First-principles data

- Sb₂Se₂Te (R3̄m), under uniaxial strain of -1% in the [11̄00] direction: PBE+D3(BJ) energy relative to the unstrained structure 0.529 meV per atom, uniaxial stress (tension positive) -0.594 GPa
- HgSnSeTe (Pmm2), under uniaxial strain of +3% in the [010] direction: PET-OMat-S (machine-learned potential) energy relative to the unstrained structure 5.184 meV per atom, uniaxial stress (tension positive) 1.804 GPa
- CuNi₂Co (P2/m), biaxial ε∥ = -3.6%, (010) plane: DFT-PBEsol (remark: doubtful) average of the two in-plane principal stresses (tension taken as positive) -16.45 GPa
- HfSi₅N₈ (R3̄m): DFT-PBE hole effective mass mh* harmonically averaged over directions 0.616 m_0, Voigt–Reuss–Hill shear modulus 184.6 GPa, Young's modulus (Voigt–Reuss–Hill average) 444.1 GPa, c11 536.9 GPa, c12 134.5 GPa